Within PBE0-D3(BJ)//ωB97X-D3(BJ), the gas-phase dissociative ionization e⁻ + InH(NH2)2 → In(NH2)2 + H⁺ + 2 e⁻ (remark: not checked against measurements) is found to have a thermochemical threshold at 0 K of 16.52 eV.
Within B2GP-PLYP-D3(BJ)//ωB97X-D3(BJ), the gas-phase dissociative ionization e⁻ + BMe3(NH3) → BMe3⁺ + NH3 + 2 e⁻ (remark: not checked against measurements) is found to have a thermochemical threshold at 0 K of 10.30 eV.
Within LDA, Al₀.₈₃Sc₀.₁₇N (wurtzite), In content 4.17% of cation sites (cell relaxed to zero stress, single Al₃₈Sc₈In₂N₄₈ SQS, all units switched together via the layered hexagonal phase) (remark: the same calculation in r2SCAN+rVV10 missed its lab check; real films switch at far lower fields) is found to have an intrinsic switching field from the maximum slope of the energy path, forward of 19.5 MV/cm and an ideal coercive field from the steepest point of the switching energy profile, backward of 19.5 MV/cm.
Within r²SCAN+rVV10//rev-vdW-DF2, RhAl(110) slab with Al/Rh termination carrying adsorbed Al(acac)(CH₃) (acac: acetylacetonate) (remark: the same calculation in rev-vdW-DF2 missed its lab check) is found to have a formation energy ΔE_f with respect to solid aluminum and gaseous CH₄, H₂O and H₂ of 2.60 eV.